## SnSb2Te4, P substituting for Te (6-fold site) in a sheet, 6.25% P
DFT-PBE results
calculated width of the largest electronic gap close to EF: 0.557 eV
calculated HOMO-LUMO gap: 0.000 eV

## VSnS3Se (P21/m)
DFT-r2SCAN results
N(E) within ~0.4 eV of EF: 0.492 states/eV per atom
spin polarisation near the Fermi level: 58.55 %
maximum site-projected spin moment: 1.298 μ_B

## BaSr2Ti3O9 (P-3m1)
LAK results
orientationally averaged effective hole mass (harmonic average): 1.186 mₑ

## ordered Sn0.5Ge0.5SSe (Pm, No. 6), nanosheet, 1L
HSE06@PBE results
calculated smallest direct gap: 1.131 eV

## GaBAs2 (R3m, No. 160)
SevenNet-0 (machine-learned potential) results
mean atomic volume: 18.2 Å³ per atom

## AgCuBr2 (P3m1, No. 156)
DFT-PBE results
effective mass of electrons: 0.14 mₑ

## NiSi2, slab model of the (111) surface, thickness ≈ 9 Å, W substituted for the outermost Si
DFT-PBEsol results
remark: doubtful
N(E) within ~0.2 eV of EF: 0.693 states/eV per atom
maximum site-projected spin moment: 1.167 μ_B

## ZrSSe (P-3m1, No. 164), nanosheet, 4L
rev-vdW-DF2 results
calculated smallest direct gap: 1.190 eV

## (001) LiFeO2 surface (I4_1/amd, No. 141), 8.1 Å thick layer
rigid-ion Morse (force field) results
surface energy σ: 2.21 J m⁻²

## (11-20) Ti2NO surface (R-3m, No. 166), 9.0 Å thick layer
DFT-PBEsol results
N(E) within ~0.2 eV of EF: 0.691 states/eV per atom

## CdSiP2, slab model of the (11-20) surface, thickness ≈ 8 Å, indices referred to the ordered cell, As substituted for the outermost P
AM05 results
calculated smallest direct gap: 0.675 eV

## PbCl2-type BaBr2
PBE0@PBE results
calculated smallest direct gap: 6.213 eV

## W3MoSe3S3Te2 (Pm)
PBE+D3(BJ) results
effective mass of electrons: 0.61 mₑ

## ScGaAlN3 (P3m1, No. 156)
MACE-MPA-0+D3(BJ) (machine-learned potential) results
E_f: -1.23 eV/atom

## (110) cubic GaP surface, 5.8 Å thick layer
DFT-PBE results
surface energy σ: 0.79 J m⁻²
lab value: surface energy = 1.5 J/m² (single crystal, (110) face, indentation bend fracture)

## MnCo2 (P-3m1, No. 164)
PET-OMat-S (machine-learned potential) results
mean atomic volume: 10.2 Å³ per atom

## (100) YRh2Ge2 surface (I4/mmm, No. 139), 4.1 Å thick layer
r2SCAN+rVV10 results
work function φ: 4.48 eV

## (100) LaIrSi3 surface (I4mm, No. 107), 4.3 Å thick layer
MACE-MPA-0 (machine-learned potential) results
surface energy σ: 1.16 J m⁻²

## ordered In0.2Ga0.2Al0.6P0.4As0.6 (Cm, No. 8)
DFT-PBE results
mean atomic volume: 23.5 Å³ per atom

## ordered In0.5Ga0.5Sb (I-42d, No. 122)
PBE+D3(BJ) results
bulk modulus: 46 GPa

## Cs2GeCS (P-6m2), Sb substituting for Ge, 1 in 7
DFT-PBEsol results
substitutional energy: 0.00 eV

## orthorhombic GeSe, nanosheet, 3L
rev-vdW-DF2 results
mean nearest-neighbour (NN) spacing: 2.565 Å
z_max − z_min of the atomic positions: 13.69 Å
average interlayer spacing: 5.547 Å

## Zr3WRu2Si3 (Amm2, No. 38)
DFT-r2SCAN results
calculated band gap: 0.00 eV

## (001) RhGe surface (Pnma, No. 62), 6.5 Å thick layer
PET-OMat-S (machine-learned potential) results
surface energy σ: 1.36 J m⁻²